Calculated properties

Formula & Case & Functional & Remark & O 1s binding energy shift in the initial-state approximation, relative to the O mean in the pristine film [eV] & Initial-state contribution to the O 1s binding energy shift, referenced to the same atom with no defect present [eV] \\
\hline
amorphous In-Ga-Zn oxide (In:Ga:Zn = 1:2:1) & O atom (bonded to 1 In, 2 Ga and 1 Zn; 4.00 Å from the defect) at interstitial H (charge -1; as a hydroxyl; nearest metals Zn at 2.3 Å, Ga at 2.6 Å, In at 2.7 Å, In at 2.7 Å and In at 2.8 Å) & r2SCAN meta-GGA & not checked against measurements; a learned potential made the glass; metals trap two of the electrons, and in HSE06 such forms are almost never as stable as charge +1; includes a lasting rearrangement of the glass; without the cell's charged background, about 0.2 eV higher per unit of positive charge; with the core hole its sign may differ & 0.01 & -0.08 \\